LAK gives monoclinic Sr2Pb2Ge2Sb3As (Cm) (remark: doubtful: it includes the strain energy of another functional's geometry) an excess enthalpy over a mechanical mixture of Cm Sr2Ge4Sb3As and Cm Sr2Pb4Sb3As of 34.83 meV/atom.